Computed values

Q: What does r2SCAN with HSE06 band edges give for interstitial zinc in NaZnP (#129) (remark: further charges may be stable)?
A: The (2+/+) charge transition level above the VBM is 0.62 eV, the (2+/+) charge transition level below the CBM is 1.15 eV, the (+/0) charge transition level above the VBM is 0.92 eV, the (+/0) charge transition level below the CBM is 0.85 eV, the (0/2−) charge transition level above the VBM is 1.72 eV and the (0/2−) charge transition level below the CBM is 0.05 eV.

Task: estimate the r²SCAN result for the (110) surface of Cu2ScO4 (I41/a) (ending in O over 2 Cu).
Answer: WF 5.77 eV

Q: What does r2SCAN+U give for the (001) CoNbO4 surface (#12) (outermost layer 2 O, subsurface Co)?
A: The surface energy γ is 1.21 J m⁻².

Task: estimate the r²SCAN result for the (01-12) surface of Sc8C4N (R-3m) (ending in 2 Sc over C2N and, on the other side, ending in Sc over Sc2C2).
Answer: average surface energy 1.18 J m⁻² and tensile surface stress averaged over both faces and all in-plane directions 1.7 N/m

Q: What does r2SCAN with HSE06 band edges give for a gallium-on-strontium antisite defect in Sr3Ga4O9 (#2) (Wyckoff 2i, x = 0.31, y = 0.21, z = 0.46, growth conditions giving the defect its lowest formation energy)?
A: The E_form at the VBM (q = +1) is -1.64 eV and the E_form at the VBM (q = -1) is 5.89 eV.

Task: estimate the HSE result for a lithium interstitial defect in alpha-vanadium pentoxide (#59) (remark: further charges may be stable).
Answer: (+/0) charge transition level above the VBM 2.68 eV and (+/0) charge transition level below the CBM 0.58 eV

Task: estimate the r2SCAN+rVV10 result for a neutral S vacancy in orthorhombic GeS2 (Fdd2) (site 16b at 0.09 0.27 0.41, S-rich).
Answer: ΔE_f 1.47 eV

Task: estimate the r²SCAN result for the (111) C15 ScIr2 surface (outermost layer a half-occupied layer of Ir, subsurface Sc).
Answer: surface energy γ 2.30 J m⁻²

Task: estimate the r2SCAN+rVV10 with HSE06 band edges result for a thallium vacancy in Tl3VSe4 (#217) (remark: further charges may be stable).
Answer: number of singly occupied orbitals in the 0 charge state 1 and number of singly occupied orbitals in the -1 charge state 0.00

Task: estimate the DD-RSH-CAM result for magnesium at the aluminum position in Al2Ge2O7 (#15).
Answer: (3+/2+) charge transition level above the VBM 2.14 eV, (3+/2+) charge transition level below the CBM 5.80 eV, (0/−) charge transition level above the VBM 3.17 eV and (0/−) charge transition level below the CBM 4.77 eV

Q: What does r2SCAN+rVV10 with HSE06 band edges give for Sn on Ga's site in In2GaF5 (C2/c) (in the growth that favours it most)?
A: The E_form at the VBM (q = +1) is -0.24 eV, the E_form at the VBM (q = 0) is 1.04 eV and the E_form at the VBM (q = -1) is 2.37 eV.

Q: What does r²SCAN give for a substitutionally disordered alloy of (GdxBi1−x)2Sn2O7 (x = 0.125) (#227) (remark: The cell didn't keep the structure that is given, since the atoms of one kind of site moved 0.34 Å together, so its values are those of a distorted form)?
A: The avg. interatomic distance for bonded Gd–O pairs is 2.49 Å and the avg. interatomic distance for bonded Bi–O pairs is 2.59 Å.

Task: estimate the r2SCAN with HSE06 band edges result for interstitial oxygen in BaTe4O9 (#15) (under the most favorable growth conditions for the defect) (remark: further charges may be stable).
Answer: E_form at the VBM (q = 0) 1.20 eV and E_form at the VBM (q = -2) 5.43 eV

Task: estimate the r2SCAN with HSE06 band edges result for fluorine at the oxygen position in M-holmium tantalate (8f site, fractional coordinates 0.16, 0.29, 0.66).
Answer: zero-phonon energy for hole capture at a centre of charge 0 4.39 eV, reorganisation energy λ for hole capture by a centre of charge 0 1.00 eV, mean phonon energy E_ph for capture of a hole by the 0 charge state 74 meV, lower limit of the Huang-Rhys parameter for hole capture at q = 0 13.6, classical barrier ΔE_b for non-radiative hole capture in the 0 charge state 2.85 eV and emission peak energy for radiative hole capture in charge state 0 3.38 eV

Q: What does r2SCAN with HSE06 band edges give for C on P's site in YZnPO (R-3m)?
A: The (0/−) charge transition level above the VBM is 0.02 eV and the (0/−) charge transition level below the CBM is 2.02 eV.

Task: estimate the r²SCAN result for the (201) Y3ZrN4 surface (#65) (outermost layer Y3ZrN4, subsurface Y3ZrN4).
Answer: directionally averaged tensile surface stress 2.5 N/m